crystal, symmetry, functional, result
tetragonal LaIr2SiAs, No. 107, DFT (PBEsol), "elastic constant C33 231.1 GPa; elastic constant C44 91.11 GPa; Drude plasma energy (mean over directions) 3.794 eV; Drude plasma energy (in the basal plane) 3.246 eV; Drude plasma energy (along c) 4.702 eV; resistivity times mean free path, ρλ (mean over directions) 18.25 10⁻¹⁶ Ω m²"
trigonal TiMoS3Se, No. 156, HSE06+D3(BJ), elastic constant C33 73.52 GPa; elastic constant C44 16.65 GPa; Poisson's ratio (Hill average) 0.246
tetragonal Sc2ZrGaC, No. 123, DFT (PBEsol), elastic constant C33 312.9 GPa; elastic constant C44 80.24 GPa; Poisson's ratio (Hill average) 0.190; longitudinal speed of sound in a polycrystal 7.026 km/s; transverse speed of sound in a polycrystal 4.346 km/s; elastic Debye temperature 550.5 K
tetragonal BaCuSn3, No. 107, optB88-vdW, elastic constant C33 79.38 GPa; elastic constant C44 25.82 GPa; Poisson's ratio (Hill average) 0.317; longitudinal speed of sound in a polycrystal 3.348 km/s; transverse speed of sound in a polycrystal 1.733 km/s; elastic Debye temperature 190.3 K
rhombohedral In2Ga2PSb3, No. 160, DFT (PBEsol), elastic constant C33 103.4 GPa; elastic constant C44 23.57 GPa; Poisson's ratio (Hill average) 0.278; Vickers hardness (empirical estimate) 4.063 GPa; longitudinal speed of sound in a polycrystal 4.007 km/s; transverse speed of sound in a polycrystal 2.222 km/s
rhombohedral CsRbHCl, No. 160, DFT-LDA, elastic constant C33 23.97 GPa; elastic constant C44 13.25 GPa; Poisson's ratio (Hill average) 0.272; longitudinal speed of sound in a polycrystal 2.796 km/s; transverse speed of sound in a polycrystal 1.565 km/s; elastic Debye temperature 164.8 K
W2TiSiC4, P3m1, DFT (PBEsol), elastic constant C33 345.9 GPa; elastic constant C44 46.64 GPa; Poisson's ratio (Hill average) 0.373; longitudinal speed of sound in a polycrystal 5.953 km/s; transverse speed of sound in a polycrystal 2.676 km/s; elastic Debye temperature 391.8 K
tetragonal Au2AgZn, No. 123, SOGGA, elastic constant C33 161.2 GPa; elastic constant C44 64.08 GPa; Poisson's ratio (Hill average) 0.413; longitudinal speed of sound in a polycrystal 3.571 km/s; transverse speed of sound in a polycrystal 1.373 km/s; elastic Debye temperature 184.8 K
tetragonal ZrTi2CuIn2, No. 139, DFT (PBEsol), elastic constant C33 165.4 GPa; elastic constant C44 65.97 GPa; Poisson's ratio (Hill average) 0.302; longitudinal speed of sound in a polycrystal 4.971 km/s; transverse speed of sound in a polycrystal 2.647 km/s; elastic Debye temperature 337.0 K
hexagonal Y2Au2Te, No. 187, HSE06 hybrid DFT, elastic constant C33 78.59 GPa; elastic constant C44 5.83 GPa; Poisson's ratio (Hill average) 0.418; longitudinal speed of sound in a polycrystal 3.123 km/s; transverse speed of sound in a polycrystal 1.174 km/s; elastic Debye temperature 132.6 K
trigonal HfTi3S3Se5, No. 156, rVV10, elastic constant C33 42.63 GPa; elastic constant C44 11.47 GPa; Poisson's ratio (Hill average) 0.245
trigonal LaMgNi2Ga2, No. 164, HSE06 hybrid DFT, elastic constant C33 138.3 GPa; elastic constant C44 35.67 GPa; Poisson's ratio (Hill average) 0.306; longitudinal speed of sound in a polycrystal 4.595 km/s; transverse speed of sound in a polycrystal 2.429 km/s; elastic Debye temperature 307.6 K
hexagonal LuVN2, No. 194, HSE06 hybrid DFT, elastic constant C33 611.4 GPa; elastic constant C44 168.8 GPa; Poisson's ratio (Hill average) 0.217; longitudinal speed of sound in a polycrystal 6.966 km/s; transverse speed of sound in a polycrystal 4.186 km/s; elastic Debye temperature 629.8 K
Sr4Ir4AlCdSi2, I4mm, DFT (PBEsol), elastic constant C33 46.47 GPa; elastic constant C44 26.86 GPa; Poisson's ratio (Hill average) 0.208; longitudinal speed of sound in a polycrystal 3.526 km/s; transverse speed of sound in a polycrystal 2.142 km/s; elastic Debye temperature 246.5 K
TaNi4, I4/m, DFT (PBEsol), elastic constant C33 308.1 GPa; elastic constant C44 125.6 GPa; Poisson's ratio (Hill average) 0.343; longitudinal speed of sound in a polycrystal 5.453 km/s; transverse speed of sound in a polycrystal 2.666 km/s; elastic Debye temperature 393.5 K
hexagonal YAgSn, No. 187, DFT (PBEsol), elastic constant C33 102.0 GPa; elastic constant C44 54.48 GPa; highest zone-centre vibration of the computed cell 179.0 cm⁻¹; Drude plasma energy (mean over directions) 2.095 eV; Drude plasma energy (in the basal plane) 2.408 eV; Drude plasma energy (along c) 1.252 eV